| Compound | Space group | System | Method | Remark | Magnetic moment [μB per atom] |
|---|---|---|---|---|---|
| FeRh2In | P4/mmm, no. 123 | 6 GPa | DFT (r2SCAN) | - | 1.16 |
| Nb3CrC4 | Pm-3m, no. 221 | biaxially strained by -1% in the (001) plane | LDA (VWN) | - | 0.24 |
| CuAl2-type iron digermanide | - | ε_[001] = -0.8%, uniaxial | PBEsol+SOC | - | 0.40 |
| AgCuF6 | R-3, no. 148 | under biaxial strain of +2.4% in the (11-20) plane, other dimensions fixed | hybrid DFT (HSE06) | - | 0.00 |
| copper niobate | P-1, no. 2 | - | PBEsol+U | not the ground state | 0.11 |
| PrRhSi | P4/nmm, no. 129 | - | DFT (PBEsol) | - | 0.76 |
| V2Fe | Fmmm, no. 69 | - | DFT (LDA) | - | 0.31 |
| Ni7Hg | Fm-3m | - | OFR2 | - | 0.44 |
| InNiF6 | R-3 | +1.5% uniaxial strain along [0001] | DFT (PBEsol) | - | 0.12 |
| CeAu2In | Fm-3m, no. 225 | - | DFT (PBEsol) | - | 0.12 |
| Fe2Co4NiPtB4 | Amm2 | - | hybrid DFT (HSE06) | - | 1.04 |
| SrTiF5 | C2/c, no. 15 | 3 GPa | DFT (r2SCAN) | - | 0.14 |
| Mn2SiMoC4 | P3m1, no. 156 | - | hybrid DFT (HSE06) | - | 0.84 |
| Cu4Co4Pt2MnNi | I4/mmm, no. 139 | - | DFT (LDA) | - | 0.93 |
| Sc3VO4Br4 | Fmm2, no. 42 | - | HISS | - | 0.17 |
| Ca5VO6 | C2/m, no. 12 | ε_[010] = -1%, uniaxial | r²SCANh | not the ground state | 0.25 |
| TaFeRh2 | P4/mmm, no. 123 | lattice fixed to that of TaRuRh2 | DFT (PBEsol) | - | 0.45 |
| Zr2CrMn2Fe | C2/m, no. 12 | - | SOGGA | doubtful | 0.45 |
| MnBeZn2O4 | I-42m | -1.6% uniaxial strain along [110] | MS1 | - | 0.62 |
| ZrVBr6 | P-31m, no. 162 | - | rVV10 | - | 0.00 |
| La2NiO2 | I4/mmm, no. 139 | - | DFT (PBEsol) | doubtful: the cell's symmetry or starting geometry may have kept it from a lower structure | 0.10 |
| Mn3Si2Al | Cmmm | on the lattice of Mn3Ga2Al | hybrid DFT (HSE06) | - | 2.02 |
| Sr2CoO2Cl2 | I4/mmm, no. 139 | - | r²SCAN+rVV10 | - | 0.39 |
| Hg2MnZnS2Se2 | P1, no. 1 | - | DFT (PBEsol) | - | 0.00 |